Computed values

According to PBEsol on r2SCAN+rVV10 geometries, a free-standing (010) film of 7 cation layers cut from brookite (Pbca) TiO2 (indexed on a 9.2 × 5.4 × 5.1 Å cell, bare) (remark: not checked against measurements; these methods wrongly put other TiO2 phases below rutile) has a ΔE vs. bulk rutile (P42/mnm) of 156.9 meV per cation and a ΔE_bulk of the parent crystal vs. rutile (P42/mnm) of -41.9 meV per cation.